[CCSD(T)//ωB97X-D3(BJ)] gaseous ZrI4, name: zirconium tetraiodide: ionisation energy (vertical) = 9.42 eV
[PBE0-D3(BJ)//ωB97X-D3(BJ)] gaseous ClCN, name: cyanogen chloride: ionisation energy (vertical) = 12.27 eV, AIE = 12.04 eV
[r2SCAN-D4//ωB97X-D3(BJ)] gaseous Bi(OMe)3, name: trimethoxobismuth (remark: not checked against measurements): ionisation energy (vertical) = 8.99 eV, AIE = 8.58 eV, EA_adiab = 0.82 eV, first VDE of the corresponding monoanion = 2.22 eV
[ωB97M-V//ωB97X-D3(BJ)] gaseous hmds, name: bis(trimethylsilyl)aminyl radical (remark: not checked against measurements): ionisation energy (vertical) = 8.64 eV, adiabatic IE with rearrangement upon ionization = 5.56 eV, E(neutral) − E(anion) with both at the neutral equilibrium geometry = 2.02 eV, first VDE of the corresponding monoanion = 3.12 eV
[ωB97M-V//ωB97X-D3(BJ)] gaseous BaO, name: barium monoxide (remark: not checked against measurements): ionisation energy (vertical) = 6.75 eV, AIE = 6.53 eV, E(neutral) − E(anion) with both at the neutral equilibrium geometry = 0.28 eV, EA_adiab = 0.32 eV, first VDE of the corresponding monoanion = 0.33 eV
[CCSD(T)//ωB97X-D3(BJ)] gaseous TiCl3(OSiH3), name: trichloro(siloxo)titanium (remark: not checked against measurements): ionisation energy (vertical) = 11.43 eV, E(neutral) − E(anion) with both at the neutral equilibrium geometry = 1.65 eV
[B2GP-PLYP-D3(BJ)//ωB97X-D3(BJ)] gaseous Mo(MeCp)(NO), name: (methylcyclopentadienyl)(nitrosyl)molybdenum (remark: not checked against measurements; a ground state's spin is unsure; spin-contaminated): ionisation energy (vertical) = 6.43 eV, AIE = 6.23 eV, E(neutral) − E(anion) with both at the neutral equilibrium geometry = 1.08 eV, EA_adiab = 1.38 eV
[ωB97M-V//ωB97X-D3(BJ)] gaseous NbO(OMe), name: methoxooxoniobium (remark: not checked against measurements): ionisation energy (vertical) = 7.19 eV, AIE = 6.97 eV